Within RPBE, the Ga_Si defect (site 1 of 2) in 6R-CaSi2 in R-3m (sublattice concentration 1/16) is found to have a N(E) within ~0.4 eV of E_F of 0.169 states/eV per atom.
Ag substituting for Pt in Co3Pt2Ni2 in I4/mmm (10% Ag) was studied in PBE, where its N(E) within ~0.4 eV of E_F equals 1.289 states/eV per atom, its spin polarisation in the vicinity of the Fermi level equals -60.32 %, its total spin moment m_s of the cell equals 35.26 μ_B and its largest on-site spin moment equals 1.801 μ_B.
Within WC, MoWTaN3 in Pmn21 is found to have a N(E) within ~0.4 eV of E_F of 0.446 states/eV per atom.
Co3NiSiGe in Pm was studied in WC, where its N(E) within ~0.4 eV of E_F equals 0.895 states/eV per atom, its spin polarisation in the vicinity of the Fermi level equals -26.79 % and its largest on-site spin moment equals 0.702 μ_B.
Within r²SCAN, the V_Cu^{×} defect (site 3 of 3) in Cu3CdO4 in P3m1 (32-atom host supercell) is found to have a N(E) within ~0.4 eV of E_F of 0.536 states/eV per atom, a spin polarisation in the vicinity of the Fermi level of -68.92 %, a total spin moment m_s of the cell of 12.64 μ_B and a largest on-site spin moment of 0.713 μ_B.
The Zr_Si^{×} defect in beta-ZrSi in Cmcm (28-atom host supercell) was studied in PBE, where its N(E) within ~0.4 eV of E_F equals 0.458 states/eV per atom.
Within rSCAN, the Sb_Te defect (next to 3 Re) in MoReS2Te2 in P3m1 (sublattice concentration 1/8) is found to have a N(E) within ~0.4 eV of E_F of 0.298 states/eV per atom.
Within r²SCAN+SOC, the Ge_Si defect (next to 3 Co, 1 Ni and 1 Si) in NiCoHfSi2 in C2/m (sublattice concentration 1/12) is found to have a N(E) within ~0.4 eV of E_F of 0.598 states/eV per atom.
Within PBEsol, a sheet of TaSe2 (remark: doubtful) is found to have a N(E) within ~0.4 eV of E_F of 0.643 states/eV per atom.
Within RPBE, the Ta_Nb defect in NbSF2 in P4/mmm (sublattice concentration 1/8) is found to have a N(E) within ~0.4 eV of E_F of 0.453 states/eV per atom.
Within SCAN, MoWSi4 in P-1 is found to have a N(E) within ~0.4 eV of E_F of 0.093 states/eV per atom.
β-tin Si in I41/amd was studied in SCC-DFTB (tight binding), where its N(E) within ~0.4 eV of E_F equals 0.389 states/eV per atom.
The Co_Ir defect (site 1 of 2) in Ir2TiHfSi4 in Pm (sublattice concentration 1/8) was studied in PBEsol, where its N(E) within ~0.4 eV of E_F equals 0.532 states/eV per atom.
Within PBE, the Sb_Te^{×} defect (next to 3 Ge and 3 Te) in rhombohedral GeSb2Te4 (28-atom host supercell) is found to have a N(E) within ~0.4 eV of E_F of 0.472 states/eV per atom.
Within vdW-DF-cx, the C_Si^{×} defect (site 2 of 2) in WSiC2 in P3m1 (32-atom host supercell) is found to have a N(E) within ~0.4 eV of E_F of 0.353 states/eV per atom.
CsCl-type RuZr was studied in r²SCAN+D3(BJ)-ATM, where its N(E) within ~0.4 eV of E_F equals 0.297 states/eV per atom.
Within RPBE+D3, the Ag_Si^{×} defect in Ag2SrSi2 in I4/mmm (25-atom host supercell) is found to have a N(E) within ~0.4 eV of E_F of 0.333 states/eV per atom.
A neutral N vacancy in TiHfCN in R3m (28-atom cell) was studied in r²SCAN, where its N(E) within ~0.4 eV of E_F equals 0.270 states/eV per atom.
Within r²SCAN, Al substituting for Si (3-fold site) in WRuSi in P31m (1 in 9) (remark: doubtful: the average over energy may be far from the value at the Fermi level itself, and can even change the other way) is found to have a N(E) within ~0.4 eV of E_F of 0.792 states/eV per atom.
Within LDA, the Ta_Nb defect in WNbSe4 in P-6m2 (sublattice concentration 1/4) is found to have a N(E) within ~0.4 eV of E_F of 0.394 states/eV per atom.
Within PBEsol, Au3Pt3WMo in I4mm is found to have a N(E) within ~0.4 eV of E_F of 1.489 states/eV per atom.
Within PBEsol, a neutral N interstitial in HfCo2 in Fd-3m (24-atom cell) is found to have a N(E) within ~0.4 eV of E_F of 1.128 states/eV per atom.
Within rev-vdW-DF2, Ga3InTe4 in P3m1 is found to have a N(E) within ~0.4 eV of E_F of 0.040 states/eV per atom.
Within rev-vdW-DF2, the Bi_Te defect in MoPtSe3Te in P3m1 (sublattice concentration 1/4) is found to have a N(E) within ~0.4 eV of E_F of 0.526 states/eV per atom.
A neutral Cu vacancy in Ni4AgCuSn2 in R-3m (32-atom cell) was studied in LDA, where its N(E) within ~0.4 eV of E_F equals 0.547 states/eV per atom.
Within r²SCAN, the Ge_Si^{×} defect in GeSi2C2Sn in I-4m2 (30-atom host supercell) is found to have a N(E) within ~0.4 eV of E_F of 0.103 states/eV per atom.
Within PBE, AlGaTi2 in Cmmm (subjected to +0.75% equibiaxial strain parallel to (100), a {100} plane of the underlying tetragonal lattice) is found to have a N(E) within ~0.4 eV of E_F of 0.804 states/eV per atom.
Within PBE, the Ni_i^{×} defect in Ni (27-atom host supercell) is found to have a N(E) within ~0.4 eV of E_F of 1.501 states/eV per atom, a spin polarisation in the vicinity of the Fermi level of -63.90 %, a total spin moment m_s of the cell of 16.91 μ_B and a largest on-site spin moment of 0.744 μ_B.
Within PBE, a neutral Sc vacancy (3-fold site) in Sc2SeTe2 in P-6m2 (35-atom cell) (remark: doubtful) is found to have a N(E) within ~0.4 eV of E_F of 0.120 states/eV per atom.
The V_Se^{×} defect (site 2 of 3) in PtZrSe3Te in P3m1 (24-atom host supercell) was studied in r²SCAN+D3(BJ), where its N(E) within ~0.4 eV of E_F equals 0.250 states/eV per atom.
The V_C^{×} defect in Ti2Hf2CN3 in R3m (32-atom host supercell) was studied in PBEsol, where its N(E) within ~0.4 eV of E_F equals 0.355 states/eV per atom.
Within r²SCAN, ScAuGe in P63mc (remark: doubtful) is found to have a N(E) within ~0.4 eV of E_F of 0.186 states/eV per atom.